Simulation summary

rhombohedral Mo1 O12 Sc6 [No. 148]; r²SCAN; formation energy from the elements -3.51 eV/atom
Ta3Nb3In2 [I4mm]; HSE; formation energy from the elements -0.07 eV/atom
Sn6Cd2TeSe7 [I4/mmm]; PET-OMAD-S (machine-learned potential); formation energy from the elements -0.42 eV/atom
monoclinic Co2 Cr1 Mn5 Mo4 [No. 12]; GGA-PBEsol; formation energy from the elements -0.09 eV/atom
orthorhombic Cu3 Ni1 [No. 25]; r²SCAN; formation energy from the elements 0.04 eV/atom
Y5Sc3As2P6 [R-3m]; PET-OMAD-S+D3(BJ) (machine-learned potential); formation energy from the elements -1.63 eV/atom
trigonal Hg3 Se2 Te1 [No. 157]; GGA-PBEsol; formation energy from the elements -0.17 eV/atom
Ta4CrFe3 [I4/mmm], I4/mmm order with 42% unlike pairs; MS1 (remark: doubtful: it includes the strain energy of another functional's geometry); formation energy from the elements -0.18 eV/atom
GaIn4P2As3 [R3m]; GGA-PBEsol; formation energy from the elements -0.21 eV/atom
Rh7Ag [Fm-3m]; MS-PBEl; formation energy from the elements 0.16 eV/atom
rhombohedral Ba1 Co1 O8 S2 [No. 148]; r²SCAN; formation energy from the elements -1.97 eV/atom
tetragonal P1 W1 [No. 109]; r²SCAN; formation energy from the elements -0.38 eV/atom